A neutral vacant W site (Va_W) in trigonal Mo₄Ta₃W₂ (#164) (36-site supercell) was studied in HSE, where its density of states within about 0.4 eV of the Fermi level equals 0.519 states/eV per atom. Within r²SCAN, the (001) face of CrB-type manganese monoboride (film thickness 13.2 Å) is found to have a mean distance to the nearest neighbour of 1.968 Å, a distance between the film's outermost nuclei of 11.82 Å and a shortest distance between two atoms of 1.758 Å. The (100) face of triclinic Ni₄Pt₇ (#2) (film thickness 13.6 Å) was studied in GGA-PBEsol, where its net magnetic moment equals 0.45 μB/atom. Within rev-vdW-DF2, a neutral Pt-on-Sn antisite (9-fold site) in BaPtSn3 (I4mm) (25-atom cell, from the pure elements) (remark: doubtful: it includes the strain energy of another functional's geometry) is found to have a formation energy of -0.06 eV. Within GGA-PBEsol, cubic MgS₈V₄ (#216) (remark: doubtful: the moment doesn't fit the electron count, so bands are partly filled on this k-mesh) is found to have a largest spin moment on one atom of 1.292 μB. Within GGA-PBEsol, the (101) face of tetragonal AlFe₅Si₄ (#123) (film thickness 10.8 Å) is found to have a density of states within about 0.2 eV of the Fermi level of 0.494 states/eV per atom, a spin polarisation near the Fermi level of -8.39 % and a largest spin moment on one atom of 2.258 μB. Within r²SCAN, a neutral vacant Al site (Va_Al) (site 2 of 2) in tetragonal Al₃ScZr₁₂ (#123) (32-site supercell) is found to have a density of states within about 0.4 eV of the Fermi level of 1.049 states/eV per atom. Within r²SCAN, the (001) face of orthorhombic Bi₂O₂S (bismuth oxysulfide) (#58) (film thickness 5.7 Å) is found to have an electron affinity of 4.62 eV. Within GGA-PBEsol, orthorhombic Al₂Ni₃Pt₃ (#69) is found to have a formation energy of -0.61 eV/atom. CsRb2Ag3BiSb (R3m) was studied in r²SCAN, where its formation energy equals -0.40 eV/atom. Within r²SCAN, monoclinic FePdPt₃ (#8) is found to have a volume of 14.8 Å³/atom. Within r²SCAN, a Ba-on-K substitution (Ba_K) in cubic AlH₆K₂Li (1 out of 8) (remark: doubtful) is found to have a substitution energy of 0.28 eV. Within GGA-PBEsol, rhombohedral BiCa₂Sb (#160) is found to have a density of states within about 0.2 eV of the Fermi level of 0.199 states/eV per atom, a mean Fermi velocity of 2.901 10⁵ m/s, a shear modulus (Hill average) of 14.69 GPa, a Young's modulus (Hill average) of 38.69 GPa, an elastic constant C11 of 56.67 GPa and an elastic constant C12 of 33.33 GPa. orthorhombic AsNiSb (#31) was studied in GGA-PBEsol, where its density of states within about 0.4 eV of the Fermi level equals 0.408 states/eV per atom. The (010) face of monoclinic Cl₂HgO₂Pb₂ (#12) (film thickness 7.8 Å) was studied in r²SCAN, where its surface energy equals 0.34 J/m2. The (001) face of orthorhombic CrW (#74) (film thickness 12.8 Å) was studied in r2SCAN+rVV10, where its density of states within about 0.2 eV of the Fermi level equals 0.723 states/eV per atom.